Simulation summary

crystal  symmetry  system  method  remark  result
Y₂C₂Sb  #12  -  r²SCAN+rVV10  -  bulk modulus B 82 GPa
SmAcO2I2  Pmma  -  DFT-r2SCAN  -  bulk modulus B 23 GPa
TaO₅As  #36  -  DFT-r2SCAN  -  modulus of elasticity in shear 45 GPa; modulus of elasticity 109 GPa
TiMn₂O₆  #136  -  r²SCAN+U  -  cell volume per atom 9.7 Å^3/atom
NbPd3Te  Pmmm  -  DFT-r2SCAN  -  mass density 9.17 g/cm3; signed distance to the hull of all other phases (positive above) 58 meV atom⁻¹; atomization energy per atom 4.60 eV/atom; electronic density of states at the Fermi level N(EF) 0.45 per eV per atom
Sc₄K₃Te₈  #194  (0001) surface  r²SCAN+rVV10  -  surface formation energy 0.42 J/m^2
PdErSb  #216  elements: metals  DFT-r2SCAN  another defect is cheaper  formation energy of the most stable exchange antisite pair 6.73 eV
AgAsS₂  #2  -  r²SCAN+rVV10  -  total magnetic moment per atom 0.00 Bohr magnetons per atom
Ga₃In₃As₂Se₆  #6  -  DFT-HSE06  -  calculated energy band gap 1.23 eV
NiSrSi  #198  -  DFT-r2SCAN  -  mass density 4.67 g/cm3; signed distance to the hull of all other phases (positive above) -15 meV atom⁻¹; atomization energy per atom 4.25 eV/atom; electronic density of states at the Fermi level N(EF) 0.20 per eV per atom
Na2Zn3O2Se2  C2/c  -  DFT-r2SCAN  -  total magnetic moment per atom 0.00 Bohr magnetons per atom
Ge₂Nb₉S₆  #189  (213̄0) surface  DFT-PBEsol  -  surface formation energy 1.31 J/m^2
Lu₂Ce₂O₇  #227  -  DFT-r2SCAN  -  modulus of elasticity in shear 82 GPa; modulus of elasticity 212 GPa
Pa₄AuTl₁₁F₃₂  #1  (011̄) surface  DFT-r2SCAN  -  surface formation energy 0.18 J/m^2
ScGeS  P4/nmm  -  DFT-r2SCAN  -  total magnetic moment per atom 0.00 Bohr magnetons per atom
Sr4Ca3PbS8  R-3m  -  r²SCAN+rVV10  -  formation energy from the elements -2.25 eV/atom
Ga₃RuBa  #221  -  DFT-r2SCAN  -  total magnetic moment per atom 0.00 Bohr magnetons per atom
Fe₃MnN₄  #99  -  DFT-r2SCAN  -  maximum magnetic moment on an individual atom 3.42 μB; magnetisation μ0M 1.18 T; abs(P(EF)) 12 %; lowest energy among non-FM spin configurations, referenced to FM -27.2 meV per magnetic atom
K3LaAs2  Ibam  -  DFT-HSE06  -  calculated minimum direct band gap 1.49 eV; calculated band gap with SOC 1.37 eV
LiSrAs  Pnma  -  DD-RSH-CAM with spin-orbit coupling  -  calculated energy band gap 1.77 eV
Ga₄ZnBeIr₆  #99  -  DFT-PBEsol  -  formation energy from the elements -0.42 eV/atom
CaSrBaH₄Cl₂  #129  (102) surface  DFT-r2SCAN  -  surface formation energy 0.44 J/m^2
IrInP6  Pn-3  -  DFT-r2SCAN  -  mass density 5.56 g/cm3; signed distance to the hull of all other phases (positive above) 182 meV atom⁻¹; atomization energy per atom 4.02 eV/atom; electronic density of states at the Fermi level N(EF) 0.01 per eV per atom
AgPtMn₂  #123  -  DFT-r2SCAN  -  maximum magnetic moment on an individual atom 4.09 μB; magnetisation μ0M 0.00 T; abs(P(EF)) 0.00 %; lowest energy among non-FM spin configurations, referenced to FM -173 meV per magnetic atom